Calculations on the (11-20) surface of Ga2Al3As4Sb (R3m) (8.2 Å film) with PBEsol yield a γ_surf of 0.7 J m⁻².